Computed values

When CH3CHCHC* -> CH2CHCHC* + H* on γ-TiAl(110) with Al termination is calculated with optB88-vdW//rev-vdW-DF2 (remark: the same calculation in rev-vdW-DF2 missed its lab check), the activation barrier relative to the adsorbed reactant is 1.25 eV. When SiHCH3 adsorbed on Ni/Si-terminated NiSi(111) is calculated with RPBE//rev-vdW-DF2 (remark: the same calculation in rev-vdW-DF2 missed its lab check), the formation energy relative to CH4(g), SiH4(g) and H2(g) is -0.05 eV. We ran transition-state theory on rev-vdW-DF2//r2SCAN+rVV10 on the reaction MoF6 → MoF4* + F* + F* on Mo(110) (clean surface) (1.12 nm² surface unit cell, gas-phase pressure of 10 Pa) (remark: this method missed its lab check on sticking probabilities; an upper limit; no saddle was found) and found that its log10 of the fraction of impinging molecules that react at 250 °C is 0.0. When gaseous AlCl2(StBu) (name: (tert-butanethiolato)dichloroaluminium) is calculated with binary-encounter-Bethe (BEB) theory on Hartree-Fock orbitals with an ωB97M-V threshold (remark: not checked against measurements), the 70 eV total electron ionisation (EI) cross-section is 22.1 Å², the 100 eV total electron ionisation (EI) cross-section is 21.3 Å², the 200 eV total electron ionisation (EI) cross-section is 16.5 Å², the 500 eV total electron ionisation (EI) cross-section is 9.49 Å² and the 1000 eV total electron ionisation (EI) cross-section is 5.70 Å². When the reaction IrCl(CO)3* → IrCl(CO)2* + CO* on Si-terminated IrSi(011) (axes b < a < c) is calculated with RPBE//rev-vdW-DF2 (remark: it probably has a faster way to split), the activation barrier relative to the adsorbed reactant is 0.01 eV and the saddle-point energy with respect to the gaseous reactant is -1.56 eV. When Ta3AlC2 MAX phase (after r2SCAN structural relaxation) is calculated with r2SCAN + SOC, the specific Sharvin conductance, (0001) plane is 0.0585 ×10¹⁵ S/m², the specific Sharvin conductance, (10-10) plane is 0.0659 ×10¹⁵ S/m², the specific Sharvin conductance, (11-20) plane is 0.0660 ×10¹⁵ S/m² and the specific Sharvin conductance, (10-11) plane is 0.0658 ×10¹⁵ S/m². We ran r2SCAN on r2SCAN+rVV10 geometries on a surface O atom (bonded to 2 Al, and to Mo of the adsorbate; 0.1 Å below the adsorbate-free surface's top heavy atom) beside the adsorbed product of the step MoF6 → MoF5* + F* on bare α-Al2O3(0001) (coverage 0.73 per nm²) (remark: the product may have lower forms) and found that its net Bader charge of the oxygen atom in the ground state is -1.12 e. We ran DFT (r2SCAN) on one extra Al atom in 7% F fluorosilicate glass (SiOF) (charge state 0, averaged over cells) (remark: not checked against measurements; the glass is a bond-switching model; charge or spin leaves the guest in some cells) and found that its overall barrier to travel 10 Å from the most stable position is 2.71 eV. When a C atom (in C2H6NSi; bonded to 2 H, N and Si) of the adsorbed product of the step O-SiH(NMe2)2* → O-SiH(NMeCH2)* + HNMe2 (earlier: SiH(NMe2)3 binds at O-H and loses NMe2 as HNMe2) on hydroxylated α-cristobalite SiO2(101) (single silanols, 4.9 OH/nm²) (surface coverage 0.61 nm⁻²) is calculated with r2SCAN ΔSCF on r2SCAN+rVV10 geometries (remark: not checked against measurements; the product may have lower forms), the C 1s CLS (ref.: C bonded to 3 H and N in SiH(NMe2)3 gas) is -0.41 eV, the initial-state contribution to ΔEB(C 1s), referenced to the C site with one N and 3 H neighbors in HSi[N(CH3)2]3(g) is 0.72 eV and the final-state (screening) part of the C 1s shift (relative to C bonded to 3 H and N in gaseous SiH(NMe2)3) is -1.13 eV. When the reaction cyclo[CH(SiH)CHCHCHCH]* → cyclo[CH(Si)CHCHCHCH]* + H* on Ni-terminated δ-Ni2Si(100) (axes b < a < c) is calculated with harmonic transition-state theory on rev-vdW-DF2 (remark: this method missed its lab check on barriers), the log10 of the forward rate constant in s⁻¹ at 200 °C is 13.0, the log10 of the forward rate constant in s⁻¹ at 300 °C is 13.1, the log10 of the forward rate constant in s⁻¹ at 400 °C is 13.1 and the base-10 logarithm of the per-site reverse rate constant in s⁻¹ at 300 °C and unit coverages is 11.4. When interstitial molecular H2 in amorphous In-Ga-Zn-O with In:Ga:Zn of 1:2:1 (void-adjacent sites (mean), Fermi energy at the CB minimum, w.r.t. H2 gas) is calculated with DFT (r2SCAN) (remark: a learned potential made the glass; not checked against measurements), the defect formation energy ΔEf (charge state 0, H2 not dissociated) is 0.10 eV. When Si (Fd-3m) with Bi on 3.12% of the Si sites (1.5×10²¹ cm⁻³) (periodic array of neutral dopants, at the undoped r2SCAN lattice, no spin-orbit coupling) is calculated with DFT (r2SCAN) (remark: the same calculation in HSE06 missed its lab check), the Fermi energy referenced to the VBM is 1.051 eV, the m*_opt (electrons) is 0.364 m_0 and the unscreened plasma frequency is 2.42 eV. We ran ωB97M-V//ωB97X-D3(BJ) on gas-phase elimination of atomic hydrogen from NHF⁺ yielding NF⁺ (remark: not checked against measurements; a ground state's spin is unsure) and found that its dissociation energy D_0 is 3.74 eV. We ran HSE06-D3(BJ)//r2SCAN+rVV10 with a ωB97M-V cluster correction on the etch step (*Si)Si(OH)3 + H2O(g) + NH3(g) → *SiH + NH3(g) + Si(OH)4(g) (H2O breaking the last Si-Si back bond, with NH3 as the proton's relay; once the site has reacted with 2 H2O) on Si(111) with a monolayer of H (one on each outermost Si atom) (periodic slab with a lateral area of 1.15 nm²) (remark: not checked against measurements) and found that its E_coads (both molecules before reaction, negative when bound) is -0.96 eV. We ran PBE0-D3(BJ)/SMD//B3LYP-D4 on the aqueous cleavage of the Si-Si bond of SiH2(SiH3)-SiH3 (a cluster model of silicon) by water (helped by H3PO4) (3 further explicit waters, etchant at 1 mol/L, direct path with no adduct) (remark: this method missed its lab check) and found that its Gibbs free energy of activation ΔG‡ at 25 °C for the greatest climb from the reactants or any previously reached minimum is 140.2 kJ mol⁻¹ and its log10 of the pseudo-first-order Eyring rate constant per bond in s⁻¹ at 25 °C and 1 mol/L etchant is -11.8. When erbium on the gallium site in β-Ga2O3 (1 × 10²⁰ charge-neutral defects per cm³ on octahedral gallium sites, mean over crystal directions) is calculated with HSE06 (partly with r2SCAN force constants) + T-matrix and Boltzmann transport (remark: the same calculation in r2SCAN missed its lab check), the lattice thermal conductivity at 300 K with defect scattering from the mass difference only is 14.3 W/mK and the LTC at 300 K with the defect modelled solely by changes in interatomic force constants is 14.5 W/mK. We ran RPBE on Ti substituting for Si at the coherent interface of C54 TiSi2(001) with O-terminated α-quartz SiO2(0001) (one antisite atom per 0.59 nm², matched at 1:1 surface cells, rotated by 0.1°, SiO2 strained by -2.9% and -3.4%, with a the shortest axis and c the longest) (remark: the same calculation in r2SCAN missed its lab check; an idealized interface, with no sites tried inside the SiO2; the conductor would break within itself first; the fracture surfaces are metastable; the bare oxygen-rich face may have a lower form) and found that its Rice–Wang ΔW_sep per antisite atom, antisite on the TiSi2 fracture surface (negative = embrittling) is 0.91 eV. We ran CCSD(T)//ωB97X-D3(BJ) on gaseous AsO2F (name: fluorodioxoarsenic) (remark: not checked against measurements) and found that its vertical ionisation energy (VIE) is 12.83 eV, its adiabatic ionization energy (AIE) is 12.32 eV, its electron affinity (vertical) is 1.26 eV, its AEA is 2.80 eV and its vertical detachment energy of the anion is 3.97 eV. We ran ωB97M-V/C-PCM//B3LYP-D4 with no outer waters and a literature proton hydration energy on the aqueous equilibrium [Cu(NH3)2(H2O)4]²⁺ ⇌ [Cu(NH3)2(OH)(H2O)2]⁺ + H2O + H⁺ (remark: the same calculation in ωB97M-V/SMD missed its lab check) and found that its acidity constant pK_a at 25 °C is 5.8. We ran r2SCAN with half a core hole on an O atom (neighbours Ga at 1.86 Å (which has 4 O), In at 2.15 Å (6 O), In at 2.20 Å (6 O), In at 2.32 Å (7 O)) in In-Ga-Zn oxide (amorphous, 10:1:1 metal atomic ratio) (non-defective cell, melt-quench realization 1, spectrum broadened by 1 eV, photon energies calibrated using the experimental ZnO peak) (remark: not checked against measurements; a learned potential made the glass) and found that its maximum cross-section σ_max of the 1st of 2 O K-edge absorption peaks is 0.96 Mb and its O K-edge absorption cross section at the 2nd of 2 peaks is 1.32 Mb. We ran PBEsol on rescaled r2SCAN geometries on a freestanding 0.21 nm (110) film of RuSi (space group Pm-3m) (thickness 1 ML, temperature 300 K, current direction [1-10]) (remark: not checked against measurements) and found that its width-normalized ballistic conductance at ΔEF = -0.2 eV is 4.01 G₀/nm, its width-normalized ballistic conductance at ΔEF = -0.1 eV is 3.81 G₀/nm, its width-normalized ballistic conductance at ΔEF = +0.1 eV is 3.82 G₀/nm and its width-normalized ballistic conductance at ΔEF = +0.2 eV is 3.69 G₀/nm. We ran scalar-relativistic r2SCAN on the Xe + Cs system (two neutral atoms in free space) (state: lowest found, ratio: interaction energy / unscreened nuclear repulsion energy) (remark: not checked against measurements) and found that its screening function at r = 3.75 Å is 7.25e-06 and its screening function at r = 4 Å is 3.68e-06. We ran DFT (r2SCAN) on an O atom (bonded to 3 In and 1 Zn; 3.73 Å from the defect) at interstitial H (charge -1; as a hydroxyl; nearest metals Zn at 2.6 Å, In at 2.6 Å, Zn at 3.0 Å, In at 3.0 Å and In at 3.2 Å) in In-Ga-Zn oxide (amorphous, 5:1:3 metal atomic ratio) (remark: not checked against measurements; a learned potential made the glass; it may ionize in a larger cell; metals trap two of the electrons, and in HSE06 such forms are almost never as stable as charge +1; includes a lasting rearrangement of the glass; without the cell's charged background, about 0.2 eV higher per unit of positive charge; with the core hole its sign may differ) and found that its initial-state O 1s core-level shift (CLS) from the mean O binding energy in the defect-free film is 0.19 eV and its initial-state O 1s core-level binding energy shift relative to the same atom in the defect-free structure is 0.30 eV. When the gas-phase ion-pair formation e⁻ + BBr3(py) → BBr2(py)⁺ + Br⁻ + e⁻ (py: pyridine) is calculated with PBE0-D3(BJ)//ωB97X-D3(BJ) (remark: not checked against measurements), the thermochemical threshold Eth(0 K) is 5.79 eV. We ran hybrid DFT (HSE06) on a vacancy on the gallium sublattice in wurtzite GaN (spin magnetic moments of 1 and 0 μB in charge states -2 and -3, respectively) (remark: from an extrapolated curve; such barriers missed their lab check, and real ones can be far lower) and found that its hole capture barrier Eb (classical, CCD, initial charge state q = -3) is 1.75 eV. We ran DFT (PBEsol) on a 5-atom Cu cluster on hydroxylated monoclinic HfO2(-111), with 2.3 terminal OH and 2.3 bridging OH per nm² (lowest-energy isomer identified, without surface reaction) (remark: the same calculation in r2SCAN+rVV10 missed its lab check; the flat form isn't level) and found that its energy gain per atom on clustering of isolated adatoms (positive if clustering is favourable) is 1.38 eV, its single-atom removal energy, referenced to an isolated adatom on the surface is 1.14 eV, its E_form per atom (vs. bulk metal) is 1.49 eV, its cohesive energy per atom of the adsorbed cluster, including its bonding to the surface, vs. free atoms (positive = bound) is 2.59 eV and its binding energy relative to separate adsorbed clusters of 3 and 2 atoms (positive if bound) is 1.16 eV. When yttrium on the indium site in bixbyite In2O3 (energetically preferred configuration in each charge state) is calculated with DD-r2SCAN (remark: the supercell may bias an open shell's anisotropy; not checked against measurements), the (dE_f/dε_∥)_min over orientations, (001) biaxial strain, tension positive, q = +1, EF = E_VBM is -112 meV/%, the biaxial strain coefficient of the defect formation energy ((001) plane, tensile positive), highest value over all orientations, charge state +1, Fermi energy at the valence-band edge is -27 meV/%, the minimum ∂E_form/∂ε over orientations, uniaxial tension along [110] with lateral relaxation, charge state +1, Fermi level at Ev is -40 meV/% and the maximum strain derivative of the defect formation energy over orientations, uniaxial tension along [110], charge state +1, Fermi level at the VBM is 21 meV/%. When an O atom (bonded to 1 In and 2 Ga at 1.88 to 2.11 Å) in In-Ga-Zn oxide (amorphous, 4:2:3 metal atomic ratio) (melt-quench model no. 5, without defects) is calculated with DFT (r2SCAN) (remark: such values missed their lab check; a learned potential made the glass), the ¹⁷O quadrupole coupling C_Q (eQV_zz/h) is 4.56 MHz and the electric-field-gradient (EFG) asymmetry η is 0.66. We ran r2SCAN+rVV10 on atomic oxygen on the bare Al(111) surface (coverage of 0.91 nm⁻²) and found that its adsorption-induced work function change is -0.05 eV and its magnitude of the net Hirshfeld spin moment on the adsorbate is 0.00 μ_B. We ran ωB97M(2)//PBE0-D3(BJ) on the gas-phase reaction RuO3 → RuO + O2 (remark: not checked against measurements; far from the other functionals; spin-orbit coupling is treated only roughly) and found that its ΔH_rxn at 298 K is 513.9 kJ mol⁻¹. When NiAl (space group Pm-3m) (under a constant hydrostatic pressure of 8 GPa, in tension along [100], other stresses relaxed, stress and strain counted from the hydrostatic state) is calculated with RPBE (remark: past the first instability in r2SCAN), the true tensile stress at 55% strain is 43.9 GPa, the true tensile stress at 57.5% strain is 44.5 GPa, the true tensile stress at 60% strain is 44.7 GPa, the true tensile stress at 62.5% strain is 44.7 GPa, the true tensile stress at 65% strain is 44.4 GPa and the true tensile stress at 67.5% strain is 43.8 GPa. We ran hybrid DFT (HSE06) on a zirconium interstitial in monoclinic ZrO2 (charge +1, spin 1/2, about C1 symmetry, nucleus: O with 5 Zr at 2.16 to 2.44 Å and 1 O at 2.45 Å, 2.44 Å from the atom with the most spin) and found that its ¹⁷O principal hyperfine coupling constant (smallest in magnitude) is -8.41 MHz, its ¹⁷O A-tensor eigenvalue of intermediate magnitude is -9.65 MHz, its ¹⁷O HFC principal value Aii (greatest in magnitude) is -11.6 MHz and its core-polarisation term of the isotropic ¹⁷O HFCC is -0.20 MHz.